compound & space group & case & method & remark & result & experiment \\
\hline
ordered ZnS$_{0.5}$Se$_{0.5}$ & Pmm2 & - & HSE12s & - & computed widest gap near the Fermi level 2.943 eV; computed gap between filled and empty levels 2.943 eV & - \\
Ag$_{5}$PO$_{4}$Se & P4/nmm & - & EV93 & - & computed widest gap near the Fermi level 0.668 eV; computed gap between filled and empty levels 0.668 eV & - \\
Sr$_{3}$CuPtO$_{6}$ & C2/c & Cr incorporated on the Pt sublattice (CrPt), site fraction 1/4 & HSE12 & not the ground state; doubtful & computed widest gap near the Fermi level 2.918 eV & - \\
ordered LiIn$_{0.5}$Al$_{0.5}$Se$_{2}$ & I$\bar{4}$2m & Pb incorporated on the In sublattice (PbIn), site fraction 1/4 & HSE06 & doubtful & computed widest gap near the Fermi level 0.371 eV; net spin moment of the cell 0.500 μB; largest spin moment on one atom 0.067 μB & - \\
chalcopyrite copper gallium telluride & - & - & evGW0@r2SCAN & - & computed widest gap near the Fermi level 1.238 eV; computed gap between filled and empty levels 1.238 eV & band gap = 1.23 eV (chalcopyrite) \\
SrTiSi$_{2}$O$_{7}$ & Cmcm & - & WC & - & computed widest gap near the Fermi level 3.808 eV; computed gap between filled and empty levels 3.808 eV & - \\
HfZr3S4Se4 & P3m1 & - & HSE06+D3(BJ) & - & computed widest gap near the Fermi level 1.317 eV; computed gap between filled and empty levels 1.317 eV & - \\
beta-vanadium pentoxide & - & - & TASK & - & computed widest gap near the Fermi level 2.124 eV; computed gap between filled and empty levels 2.124 eV & V2O5 (orthorhombic, Pmmn): optical gap = 2.2 eV (single crystal, optical absorption edge) \\
magnesium orthogermanate & I4$_{1}$/amd & Ni incorporated on the Mg sublattice (NiMg), site fraction 1/8 & HSE06 & - & computed widest gap near the Fermi level 4.272 eV; computed gap between filled and empty levels 4.272 eV; net spin moment of the cell 2 μB; largest spin moment on one atom 1.704 μB & Mg2GeO4 (spinel, Fd-3m): optical gap = 5.1 eV (film, spectroscopic ellipsometry) \\
HfSnPtS$_{6}$ & P3m1 & - & r2SCAN+D3(BJ) & - & computed widest gap near the Fermi level 1.030 eV; computed gap between filled and empty levels 1.030 eV & - \\
BiAt & C2/m & P incorporated on the Bi sublattice (PBi) (5-fold site), site fraction 1/12 & HSE06+D3(BJ) & - & computed widest gap near the Fermi level 0.787 eV; computed gap between filled and empty levels 0.787 eV & - \\
beta-yttrium disilicate & C2/m & - & PBEsol & - & computed widest gap near the Fermi level 4.836 eV; computed gap between filled and empty levels 4.836 eV & - \\